We ran r2SCAN on V_Ge near the SiO₂/Si₀.₇₅Ge₀.₂₅(001) interface with Si₀.₇₅Ge₀.₂₅ coherently strained to Si (2.1 Å into Si₀.₇₅Ge₀.₂₅ from interface 1, local environment 1 Ge + 3 Si) (remark: one site in one model; one charge is only metastable; the defect moves or rebonds away from this site; includes a wider rearrangement of the stack; the same calculation in HSE06 missed its lab check) and found that its +1/0 trap level above the Si₀.₇₅Ge₀.₂₅ valence band edge is -0.37 eV.